(211)-oriented pseudocubic Si<sub>3</sub>P<sub>4</sub> surface [P-43m, No. 215] by r²SCAN (remark: may be polar) => surface energy 1.02 J/m²
(210)-oriented ordered Hf<sub>0.5</sub>Ti<sub>0.5</sub>N surface [P4/mmm, No. 123] by r2SCAN+rVV10 => surface energy 2.35 J/m²
CuMg2InSe4 [Cm], (010) surface by r²SCAN => surface energy 0.45 J/m²
Ti4Rh3 [R-3], (41-50) surface by r²SCAN => surface energy 2.05 J/m²
Mg2Pd2Ga [C2/c], (311) surface by r²SCAN => surface energy 1.14 J/m²
Zr4CoGa3 [Pmm2], (110) surface by r²SCAN => surface energy 1.72 J/m²
(130)-oriented CaTi<sub>2</sub>O<sub>4</sub> surface [Cmcm, No. 63] by r2SCAN+rVV10 => surface energy 1.32 J/m²
ScSbTe3 [R3m], (0001) surface by r2SCAN+rVV10 => surface energy 0.25 J/m²
(010)-oriented CdBeS<sub>2</sub> surface [Pna2<sub>1</sub>, No. 33] by r²SCAN => surface energy 0.47 J/m²
(2-1-12)-oriented SrSnTeO<sub>6</sub> surface [P312, No. 149] by r²SCAN => surface energy 1.08 J/m²
AuPd8Te2 (100) surface [C2/m] by r²SCAN => surface energy 0.65 J/m²
(411)-oriented Cu<sub>8</sub>Ga surface [I4/mmm, No. 139] by r²SCAN => surface energy 1.60 J/m²
(110)-oriented langbeinite-type Tl<sub>2</sub>Mn<sub>2</sub>(SO<sub>4</sub>)<sub>3</sub> surface by r2SCAN+U (remark: perhaps lowered by a distortion) => surface energy 0.48 J/m²
(123)-oriented Sr<sub>3</sub>Ag<sub>6</sub>Cd<sub>5</sub> surface [Immm, No. 71] by r²SCAN => surface energy 0.70 J/m²
(110)-oriented InV<sub>2</sub>O<sub>5</sub> surface [Cmcm, No. 63] by r²SCAN => surface energy 1.03 J/m²
(100)-oriented CuHg<sub>2</sub>BSe<sub>4</sub> surface [I-4, No. 82] by r2SCAN+rVV10 => surface energy 0.46 J/m²